First-principles data

We ran r²SCAN on NiAsF [No. 4] and found that its nearest neighbours (Ni–F) is 1.97 Å and its nearest neighbours (Ni–As) is 2.37 Å.
We ran r²SCAN on NbMnNiIr [No. 47] and found that its nearest neighbours (Mn–Ni) is 2.67 Å and its nearest neighbours (Nb–Ir) is 2.67 Å.
When Hf3NiIr2ZnGa2 [Amm2] is calculated with r²SCAN, the nearest neighbours (Ni–Ga) is 2.45 Å, the nearest neighbours (Ni–Zn) is 2.51 Å, the nearest neighbours (Ir–Ga) is 2.70 Å and the nearest neighbours (Hf–Ir) is 2.75 Å.
When Cu3Au8In2 [No. 65] is calculated with r²SCAN, the nearest neighbours (Cu–Au) is 2.66 Å, the nearest neighbours (Cu–Cu) is 2.70 Å and the nearest neighbours (Au–In) is 2.82 Å.
We ran r2SCAN+U on Ag2MnFe2(PO4)3 [No. 15] and found that its nearest neighbours (P–O) is 1.53 Å, its nearest neighbours (Fe–O) is 1.97 Å, its nearest neighbours (Mn–O) is 2.18 Å and its nearest neighbours (Ag–O) is 2.39 Å.
We ran r²SCAN on V2CrRu [No. 123] and found that its nearest neighbours (V–Cr) is 2.57 Å and its nearest neighbours (V–Ru) is 2.57 Å.
We ran r²SCAN on Ti4VZn5 [No. 47] and found that its nearest neighbours (Zn–Zn) is 2.61 Å, its nearest neighbours (Ti–V) is 2.70 Å and its nearest neighbours (Ti–Ti) is 2.78 Å.
When ZrNi [No. 51] is calculated with r²SCAN, the nearest neighbours (Zr–Ni) is 2.67 Å.
We ran r²SCAN on IrPd2Bi4 [No. 12] and found that its nearest neighbours (Ir–Bi) is 2.76 Å and its nearest neighbours (Pd–Bi) is 2.77 Å.
We ran r2SCAN+rVV10 on BaLaCuTeSe2 [No. 62] and found that its nearest neighbours (Cu–Se) is 2.49 Å, its nearest neighbours (Cu–Te) is 2.59 Å, its nearest neighbours (La–Se) is 3.04 Å and its nearest neighbours (Ba–Se) is 3.33 Å.
We ran r2SCAN+rVV10 on Fr4FeGa3S8 [No. 1] and found that its nearest neighbours (Fe–S) is 2.28 Å, its nearest neighbours (Ga–S) is 2.28 Å and its nearest neighbours (Fr–S) is 3.68 Å.
We ran r²SCAN on Y2Au4Zn3In [No. 115] and found that its nearest neighbours (Au–Zn) is 2.47 Å, its nearest neighbours (Au–In) is 2.74 Å and its nearest neighbours (Y–Au) is 3.18 Å.
When Bi3As [Pmm2] is calculated with r2SCAN+rVV10, the nearest neighbours (Bi–As) is 2.81 Å and the nearest neighbours (Bi–Bi) is 2.99 Å.
When Cr3FeP4 [Pm] is calculated with r²SCAN, the nearest neighbours (Fe–P) is 2.29 Å and the nearest neighbours (Cr–P) is 2.32 Å.
We ran r²SCAN on Fe2Ni3Rh3 [No. 47] and found that its nearest neighbours (Ni–Ni) is 2.54 Å, its nearest neighbours (Fe–Rh) is 2.55 Å and its nearest neighbours (Ni–Rh) is 2.55 Å.
When BaSn4Bi2 [No. 12] is calculated with r2SCAN+rVV10, the nearest neighbours (Sn–Sn) is 2.96 Å, the nearest neighbours (Sn–Bi) is 3.17 Å and the nearest neighbours (Ba–Sn) is 3.61 Å.